Task: estimate the HSE06 on r²SCAN geometries result for an O atom (bonded to 1 In and 3 Zn; to 4 Zn without the defect; 1.91 Å from the defect) at interstitial H (charge -1; as a hydroxyl; nearest metals Zn at 2.3 Å, Zn at 2.3 Å, Zn at 2.6 Å, In at 2.6 Å and In at 2.6 Å) in amorphous oxide of In and Zn in the atomic ratio 1:5 (remark: such values missed their lab check; a learned potential made the glass; metals trap two of the electrons, and in HSE06 such forms are almost never as stable as charge +1).
Answer: quadrupole coupling C_Q of ¹⁷O -2.31 MHz

Q: What does LAK on r²SCAN geometries give for an O atom (bonded to 3 In and 1 Zn; 3.12 Å from the defect) at an O vacancy holding two H (charge +2; as one H on metal and a hydroxyl; the missing O was bonded to 4 Zn; nearest metals Zn at 1.9 Å, Zn at 1.9 Å, Zn at 2.0 Å, Zn at 2.0 Å and Ga at 3.6 Å) in amorphous InGaZnO_x (In/Ga/Zn molar ratio 5/1/6) (remark: such values missed their lab check; a learned potential made the glass; the sign means little, as η is near 1)?
A: The quadrupole coupling C_Q of ¹⁷O is 1.86 MHz.

Task: estimate the LAK on r²SCAN geometries result for an O atom (bonded to 3 In; 2.04 Å from the defect) at interstitial H (charge +1; as a hydroxyl; nearest metals In at 2.5 Å, In at 2.5 Å, In at 2.8 Å, In at 3.0 Å and In at 3.3 Å) in amorphous InGaZnO_x (In/Ga/Zn molar ratio 4/1/1) (remark: such values missed their lab check; a learned potential made the glass).
Answer: quadrupole coupling C_Q of ¹⁷O 4.47 MHz

Q: What does HSE06 on r²SCAN geometries give for an O atom (bonded to 1 Ga and 2 Zn; 3.13 Å from the defect) at interstitial H (charge -1; as H on metal; nearest metals Zn at 1.7 Å, Ga at 1.7 Å, Ga at 2.7 Å, Zn at 2.8 Å and Zn at 3.1 Å) in amorphous oxide of Ga and Zn in the atomic ratio 1:2 (remark: such values missed their lab check; a learned potential made the glass; usually not the lowest form at this charge)?
A: The quadrupole coupling C_Q of ¹⁷O is 5.57 MHz.

Q: What does HSE06 on r²SCAN geometries give for an O atom (bonded to 3 In and 1 Zn at 2.05 to 2.40 Å) in amorphous InGaZnO_x (In/Ga/Zn molar ratio 10/1/1) (defect-free, quenched sample 6) (remark: such values missed their lab check; a learned potential made the glass)?
A: The quadrupole coupling C_Q of ¹⁷O is -2.78 MHz.

Q: What does DFT (r2SCAN) give for an O atom (bonded to 2 In and 1 Ga; 3.99 Å from the defect) at an O vacancy with one H 4.1 Å away (charge -1; as H on metal; the missing O was bonded to 1 In and 2 Ga; the metals nearest to the vacant site are In at 1.6 Å, In at 1.6 Å, In at 2.9 Å, In at 3.2 Å and Ga at 3.5 Å) in amorphous In-Ga oxide (In:Ga = 2:1) (remark: such values missed their lab check; a learned potential made the glass; metals trap two of the electrons, and in HSE06 such forms are almost never as stable as charge +1)?
A: The quadrupole coupling C_Q of ¹⁷O is 5.59 MHz and the field-gradient asymmetry η is 0.10.

Q: What does HSE06 on r²SCAN geometries give for an O atom (bonded to 1 In and 2 Zn at 1.92 to 2.07 Å) in amorphous oxide of In and Zn in the atomic ratio 1:1 (defect-free, quenched sample 7) (remark: such values missed their lab check; a learned potential made the glass)?
A: The quadrupole coupling C_Q of ¹⁷O is 4.51 MHz.

Task: estimate the DFT (r2SCAN) result for an O atom (bonded to 3 In and 1 Ga; 3.27 Å from the defect) at an O vacancy holding one H (charge -1; as H on metal; the missing O was bonded to 1 In, 2 Ga and 1 Zn; nearest metals Ga at 1.8 Å, In at 1.9 Å, Ga at 2.3 Å, Zn at 2.3 Å and Ga at 3.5 Å) in amorphous InGaZnO_x (In/Ga/Zn molar ratio 3/2/1) (remark: such values missed their lab check; a learned potential made the glass; metals trap two of the electrons, and in HSE06 such forms are almost never as stable as charge +1).
Answer: quadrupole coupling C_Q of ¹⁷O 2.74 MHz and field-gradient asymmetry η 0.36